| compound | system | theory | remark | result |
|---|---|---|---|---|
| M-phase (P21/c) ZrO₂ (1̄11) film with 6 layers of metal ions and vacuum on both sides | bare, doped with 1 N for O and 1 F for O per 44 Å² cell, dopants in the second cation layer | r²SCAN on r²SCAN+rVV10 geometries | not checked against measurements | N dopant solution energy vs. HF and NH₃ taken in and H₂O expelled 1.544 eV per N; change in the vacuum level difference across the slab relative to the undoped slab (surface closer to the dopants minus surface farther away) 0.08 eV |
| unsupported (0001)-oriented slab of 6 cation layers from the P-3m1 hexagonal polymorph of La₂O₃ | indexed on a 3.9 × 3.9 × 6.1 Å cell, 2×2 cell, bare, doped with 2 N for O and 1 O vacancy per 53 Å² cell, dopants in the outermost cation layer | LDA on r²SCAN+rVV10 geometries | not checked against measurements | energy of solution of nitrogen from NH₃, releasing H₂O 3.575 eV per N; change in the vacuum level difference across the slab relative to the undoped slab (surface closer to the dopants minus surface farther away) -0.25 eV |